First-principles data

1. α-Si3N4 in P31c, interstitial Mg: DD-RSH-CAM (remark: the guest may have taken a host atom's site; this charge state isn't settled) nearest-neighbour distance d$_{NN}$ of Mg (neighbour: N), charge -2 1.94 angstrom, nearest-neighbour distance d$_{NN}$ of Mg (neighbour: N), charge -3 1.94 angstrom, nearest-neighbour distance d$_{NN}$ of Mg (neighbour: N), charge -4 1.97 angstrom
2. amorphous oxide with a metal composition of In:Ga:Zn = 1:3:6, O atom (bonded to 1 Ga and 3 Zn; 3.71 Å from the defect) at an O vacancy (charge 0; the missing O was bonded to 1 Ga and 2 Zn; nearest metals Zn at 1.3 Å, Ga at 1.6 Å, Ga at 2.8 Å, Zn at 2.9 Å and Zn at 3.4 Å): LAK on r2SCAN geometries (remark: such values missed their lab check; a learned potential made the glass) C_Q (e²qQ/h) of ¹⁷O 5.36 MHz
3. monoclinic ZrO$_2$, complex formed by a Ga-for-Zr substitution and a Ta-for-Zr substitution, charge +1, spin 1/2, about C1 symmetry, nucleus: O with 3 Zr at 2.04 to 2.19 Å, 2.74 Å from the atom with the most spin: HSE06 hybrid DFT (remark: a lower, rearranged state exists) isotropic hyperfine interaction with the oxygen-17 nucleus -9.90 MHz, axial component of the ¹⁷O hyperfine tensor, (A∥ − A$_{iso}$)/2 -8.37 MHz, net unpaired spin inside the atomic Voronoi polyhedron 0.047 electrons, net s-electron spin within the atom's projector augmented-wave sphere 0.002 electrons, integrated p spin density inside the atomic PAW sphere 0.043 electrons
4. a-GeS$_2$, reaction Ge-S + HCl → Ge-Cl + H-S of one molecule with one Ge-S bond, for cleavage of one 2.35 Å bond selected for a low transition-state energy, where the attacked Ge has 2 S neighbors and the departing S has 2 Ge neighbors, with an Ge–S–Ge angle of 83°: r2SCAN on r2SCAN+rVV10 geometries (remark: barely checked against measurements; a learned potential made the glass; probably about 0.2 eV too low, to judge by coupled cluster on molecules; next to no barrier is left with zero-point energy; the attacked bond doesn't fully break) E$_{TS}$ − E(lowest state of the molecule beside the bond) 0.05 eV
5. amorphous oxide with a metal composition of In:Ga:Zn = 3:1:1, Ga atom (bonded to 5 O; 2.58 Å from the defect) at an O vacancy holding two H (charge +2; as one H on metal and a hydroxyl; the missing O was bonded to 4 In; nearest metals In at 2.1 Å, In at 2.5 Å, In at 2.6 Å, In at 3.1 Å and In at 3.7 Å): r2SCAN meta-GGA (remark: not checked against measurements; a learned potential made the glass; without the cell's charged background, about 0.2 eV higher per unit of positive charge; with the core hole its sign may differ) Ga 1s binding energy shift in the initial-state approximation, relative to the Ga mean in the pristine film 0.06 eV, ΔE$_B$(Ga 1s, initial state) with respect to the same site in the defect-free cell -0.19 eV
6. amorphous ternary oxide containing gallium and zinc in a mole ratio of 1 to 1, Zn atom (bonded to 4 O; 3.96 Å from the defect) at an O vacancy (charge 0; the missing O was bonded to 2 Ga and 1 Zn; nearest metals Ga at 1.4 Å, Zn at 1.9 Å, Ga at 2.0 Å, Ga at 3.3 Å and Ga at 3.4 Å): r2SCAN meta-GGA (remark: not checked against measurements; a learned potential made the glass; with the core hole its sign may differ) Zn 1s binding energy shift in the initial-state approximation, relative to the Zn mean in the pristine film -0.50 eV, ΔE$_B$(Zn 1s, initial state) with respect to the same site in the defect-free cell -0.08 eV
7. ZnInGaO$_4$ in R3m, B-for-Zn substitution, modeled as ordered, q = +1 defects at 1E20/cm³, 300 K, single-mode relaxation-time approximation, no phonon scattering by electrons or holes: r2SCAN + T-matrix and Boltzmann transport (remark: this method missed its lab check on dopants that give free carriers; the defect's scattering is probably a little low; the real, disordered material conducts heat much less well) MFP below which phonons contribute 50% of the lattice thermal conductivity 240 nm
8. amorphous In-Ga-Zn oxide (In:Ga:Zn = 2:3:1), O atom (bonded to 1 In, 1 Ga and 1 Zn; 2.01 Å from the defect) at an O vacancy (charge +2; the missing O was bonded to 3 In; nearest metals In at 2.2 Å, In at 2.4 Å, In at 2.7 Å, Ga at 2.8 Å and Zn at 3.3 Å): r2SCAN meta-GGA (remark: such values missed their lab check; a learned potential made the glass; the sign means little, as η is near 1) C_Q (e²qQ/h) of ¹⁷O 3.51 MHz, quadrupolar asymmetry parameter η$_Q$ 0.90